| Formula | Symmetry | Case | Theory | Remark | Result |
|---|---|---|---|---|---|
| CH3CHCH3(ads) → CH3CCH3(ads) + H(ads) on Al/Cu-terminated θ-CuAl2(101) | - | - | rev-vdW-DF2 | this method missed its lab check | activation energy from the adsorbed reactant 1.26 eV |
| reaction Ru(C2H5)Cp(CO)2* + O* → Ru(C2H4)Cp(CO)2* + OH* on Ru(0001) precovered with 5.0 O per nm² | - | 1.59 nm² cell | harmonic transition-state theory on rev-vdW-DF2 | this method missed its lab check on clean surfaces' barriers; may be too fast, as any rise to the separated fragments isn't counted | log₁₀(k1/s⁻¹), forward step, per site with θ = 1 for each adsorbed reactant, T = 200 °C -3.9; log₁₀(k1/s⁻¹), forward step, per site with θ = 1 for each adsorbed reactant, T = 300 °C -1.1; log₁₀(k1/s⁻¹), forward step, per site with θ = 1 for each adsorbed reactant, T = 400 °C 0.9 |
| sphalerite-type GaN with Mg and Mo occupying 12.5% and 4.17% of the cation sublattice, respectively | - | stress-free, one quasi-random Ga40Mg6Mo2N48 cell | DFT (PBEsol) | not checked against measurements | energy above the wurtzite phase 15.2 meV per formula unit |
| tetragonal ZrSiO4 | I4_1/amd | sulfur at the oxygen position (S(O)) | r2SCAN meta-GGA | this charge state isn't settled | shortest S–Zr bond length, q = -2 2.37 Å; distance of the S atom from the lattice site, charge -2 0.26 Å |
| a-InGaO (In:Ga = 1:5) | - | O atom (bonded to 1 In and 2 Ga; 2.80 Å from the defect) at interstitial H (charge -1; as H on metal; nearest metals Ga at 1.6 Å, Ga at 2.9 Å, In at 3.4 Å, In at 3.4 Å and Ga at 3.5 Å) | LAK on r2SCAN geometries | such values missed their lab check; a learned potential made the glass; usually not the lowest form at this charge | nuclear quadrupole coupling constant C_Q of ¹⁷O 5.09 MHz |
| amorphous In-Ga-Zn-O (In:Ga:Zn = 4:1:1) | - | O atom (neighbours Zn at 2.05 Å (which has 4 O), In at 2.15 Å (5 O), In at 2.16 Å (6 O), In at 2.41 Å (6 O); 2.56 Å from the defect) at an O vacancy (charge +2; the missing O was bonded to 3 In and 2 Zn; nearest metals In at 2.3 Å, Zn at 2.5 Å, In at 2.5 Å, Zn at 2.5 Å and In at 2.6 Å), 1 eV broadening, energy scale calibrated to ZnO's measured peak | LAK with a full core hole on r2SCAN geometries | not checked against measurements; a learned potential made the glass; includes a lasting rearrangement of the glass | X-ray absorption cross-section σ at O K-edge peak 1 of 2 1.33 Mb; maximum cross-section σ_max of O K-edge absorption peak 2 of 2 0.76 Mb |
| cubic C | Fd-3m | defect pair of a monovacancy and substitutional magnesium (V(C)–Mg(C)), net spin 2 μB at charge -2 and 1 μB at charge -3 | DD-r2SCAN | an unsure charge correction | mass-weighted lattice relaxation ΔQ between the -2 and -3 charge states 0.23 amu^½ Å; maximum ionic displacement between the -2 and -3 charge states 0.02 Å |
| amorphous In-Ga-Zn-O (In:Ga:Zn = 1:2:1) | - | O atom (bonded to 3 Ga at 1.87 to 1.89 Å), defect-free, quenched sample 6 | LAK on r2SCAN geometries | such values missed their lab check; a learned potential made the glass | nuclear quadrupole coupling constant C_Q of ¹⁷O 5.92 MHz |
| the aqueous cleavage of the Si-O bond of SiF3-OTi(OH)3 (a cluster model of a silicate of Ti) by water (helped by H3PO4) | - | 3 further explicit waters, etchant at 1 mol/L, associative path | PBE0-D3(BJ)/SMD//B3LYP-D4 | this method missed its lab check; the change with temperature is unreliable; the metal has fewer neighbors than in many solids, so may react far more easily than its film; the metal may hold too few waters; forms with a further bridge, which can be much lower, were left out | base-10 logarithm of the per-bond Eyring rate in s⁻¹ at 80 °C and an etchant concentration of 1 mol L⁻¹ 3.1; base-10 logarithm of the per-bond Eyring rate in s⁻¹ at 160 °C and an etchant concentration of 1 mol L⁻¹ 2.5 |
| transition state 2 for oxidative attack of aqueous H2O2 on the Zn-Se bond of the ZnSe model cluster Zn(OH)(H2O)2-SeH | - | 3 further explicit waters, etchant at 1 mol/L, multistep oxidation; at this point: Se-O forms, Zn-Se breaks, O-O breaks and H transfer | B3LYP-D4/C-PCM | - | d(Zn–Se) for the bond to the leaving group 2.575 Å; imaginary-mode frequency νi (magnitude) 465 cm-1 |
| amorphous In-Ga oxide (In:Ga = 1:1) | - | 11 O atoms (those within 4 Å of the defect) at an O vacancy (charge +2; the missing O was bonded to 1 In and 2 Ga; nearest metals In at 2.4 Å, Ga at 2.9 Å, In at 3.3 Å, Ga at 3.4 Å and Ga at 3.5 Å) | r2SCAN meta-GGA | not checked against measurements; a learned potential made the glass; includes a lasting rearrangement of the glass; without the cell's charged background, about 0.2 eV higher per unit of positive charge | mean initial-state chemical shift in O 1s binding energy with respect to the same sites in the defect-free host 0.02 eV |
| O_i near the SiO2/4H-SiC interface on the polar c-plane faces | - | 0.6 Å into the amorphous SiO2 from interface 2, the C face, (000-1), of 4H-SiC against SiO2, bonded to 1 C + 2 Si at charge +2, bonded to 2 Si at charge -2 | HSE06 hybrid DFT | one site in one model; its depth differs with its charge; this method missed its lab check | U_eff (q = +1) -1.50 eV |
| cubic NiSi2 | Fm-3m | ruthenium diffusing interstitially | r2SCAN meta-GGA | not checked against measurements | barrier to long-range 3D migration 3.97 eV; formation energy of the highest transition state for Ru migration, referenced to bulk Ru 4.16 eV |
| alpha-Al2O3 | R-3c | Ge on Al's site next to Hf on Al's site, charge -2, atom: Al with 3 O at 1.79 Å, 2.5 Å from the defect | HSE06 ΔSCF on r2SCAN geometries | such values missed their lab check, which had only other elements | binding-energy shift of the Al 2p photoemission peak from its position in the defect-free material -1.29 eV |
| non-crystalline SiO2 bearing 4.1 surface OH groups per nm² | - | reaction O-H* + O-Ti(OEt)3* → (O)2Ti(OEt)2* + EtOH (later ligand exchange; following O-H* + Ti(OEt)4 → O-Ti(OEt)3* + EtOH; the grafted Ti is bonded to one O of the surface), 1.45 nm² cell | HSE06-D3(BJ)//r2SCAN+rVV10 | not checked against measurements; may be largely strain; one patch of a glass that a learned potential made | energy of reaction including desorption of the gaseous product 1.17 eV; energy of reaction to the adsorbed products, without desorption 0.23 eV; energy change on desorption of the product molecule (adsorbed → gas) 0.94 eV |
| interface-adjacent O interstitial in the Al2SiO5/GaN(0001) heterostructure | - | 3.1 Å into the amorphous Al2SiO5 from interface 2, the N face, (000-1), of GaN against Al2SiO5, bonded to 1 Al + 1 O at charge +1, bonded to 1 Al + 1 Si at charge -2 | HSE06 hybrid DFT | one site in one model | net spin magnetic moment in charge state 0 0.00 μB; nearest-neighbor distance of the O atom, to O, charge state 0 1.423 Å; atomic charge of O in the intrinsic atomic orbital basis, charge state 0 -0.42 e |